Computed values

Co6Ir intermetallic (space group P-3m1) by PET-OMat-S (machine-learned potential) → lowest q = 0 optical phonon frequency ν_opt (minus sign if imaginary) 32.41 cm^-1
hafnium niobium molybdenum carbide (HfNbMo2C2) (space group P3m1) by PET-OMat-S (machine-learned potential) → incompressibility 213 GPa
ordered MgGe0.5Si0.5N2 (space group Pc) by DFT (LDA) → unit-cell parameter a 5.048 angstrom, b-axis lattice constant 6.499 angstrom, lattice parameter c 5.345 angstrom, theoretical density 3.889 g/cc, mean nearest-neighbour (NN) spacing 1.847 angstrom, conventional unit-cell parameter β 90.04 degrees
monoclinic cobalt diantimonide (space group P21/c) by DFT-PBE → volume 20 Å^3/atom
RuPt3GeSi3 (space group Pm) by DFT-r2SCAN (remark: doubtful: it includes the strain energy of another functional's geometry) → ΔE_f -0.7 eV atom⁻¹
B6N5P (space group P-6m2) by PBE+D3 → calculated minimum direct band gap 0.508 eV
ordered In0.75Ga0.25Se (space group P3m1) by PET-OMat-S+D3(BJ) (machine-learned potential) (remark: without LO-TO splitting) → highest phonon wavenumber at q = 0 (without LO–TO splitting) 253 cm^-1
KAgVF6 (space group F-43m) by DFT-PBEsol → net magnetization 0.1 μ_B/atom
ordered Sn1.5Ge1.5N4 (space group R-3m) by DFT-HSE06 → calculated minimum direct band gap 2.183 eV
VSnS2Se2, free-standing 2D crystal, -1.5% uniaxial strain in its plane, at right angles to a shortest lattice vector by AM05 → net magnetization 0.1 μ_B/atom
HfTiIr4 (space group F-43m) by PET-MAD-S 1.6 (machine-learned potential) → volume 16 Å^3/atom
L12 Fe3Pt by r2SCAN+rVV10 → electronic density of states near the Fermi level (within about 0.2 eV) 0.974 states/eV per atom, avg. Fermi velocity v_F 3.099 10⁵ m/s, spin polarization near the Fermi level -69.16 %, maximum atom-resolved spin moment 2.959 Bohr magnetons; vs experiment: ordered moment = 2.7 μB (Cu3Au type, for Fe, 4.2 K, atomically ordered)